DFT results

Eu5Zr3S12 (#189) | r2SCAN | resistivity times mean free path along worst axis: 216 ×10⁻¹⁶ Ω m² | spin polarisation of current: 100 %
Y2GaBi (#63) | r²SCAN+rVV10 | resistivity times mean free path along worst axis: 103 ×10⁻¹⁶ Ω m²
Pt5InAs (#123) | r2SCAN | resistivity times mean free path along worst axis: 48.3 ×10⁻¹⁶ Ω m²
Ca3Ag4Sn2 (#12) | r2SCAN | resistivity times mean free path along worst axis: 28.0 ×10⁻¹⁶ Ω m²
Ti4IrZn (#123) | r2SCAN | resistivity times mean free path along worst axis: 35.7 ×10⁻¹⁶ Ω m²
Sr2MgNiSn6 (#164) | r2SCAN | resistivity times mean free path along worst axis: 32.2 ×10⁻¹⁶ Ω m²
CaFe6As4 (#187) | r2SCAN | resistivity times mean free path along worst axis: 87.4 ×10⁻¹⁶ Ω m²
Y6P5Br (#12) | r2SCAN | resistivity times mean free path along worst axis: 26.5 ×10⁻¹⁶ Ω m²
SrMgRuGa2 (#123) | r2SCAN | resistivity times mean free path along worst axis: 35.6 ×10⁻¹⁶ Ω m²
Mg2Au9Zn3 (#21) | r2SCAN | resistivity times mean free path along worst axis: 14.3 ×10⁻¹⁶ Ω m²
Pd3Te8 (#148) | r²SCAN+rVV10 | resistivity times mean free path along worst axis: 21.5 ×10⁻¹⁶ Ω m²
YPd4As2 (#65) | r2SCAN | resistivity times mean free path along worst axis: 17.4 ×10⁻¹⁶ Ω m²
Hf2Zn3Ga3 (#47) | r2SCAN | resistivity times mean free path along worst axis: 18.6 ×10⁻¹⁶ Ω m²
Li2AgAl2 (#166) | r2SCAN | resistivity times mean free path along worst axis: 18.2 ×10⁻¹⁶ Ω m²
Mg2Ir2Ga (Immm) | r2SCAN | resistivity times mean free path along worst axis: 27.6 ×10⁻¹⁶ Ω m²
La2Ag5Al5 (Pmmm) | r2SCAN | resistivity times mean free path along worst axis: 19.7 ×10⁻¹⁶ Ω m²